Computed values

[LDA] C₄H₁₀N₄O₂ (P2₁/c): calculated smallest direct gap = 4.258 eV
[PBEsol0] ordered Be₂ZnSe₂.₅Te₀.₅ (P3m1), +1% biaxial strain in the (0001) plane: calculated smallest direct gap = 3.473 eV
[HSE06] La₄O₈Pt (Cmmm): calculated smallest direct gap = 3.546 eV
[HSE06] CdPbSe₃Sn (P3m1): calculated smallest direct gap = 0.680 eV, hole mass (harmonic mean over directions) = 0.378 m_e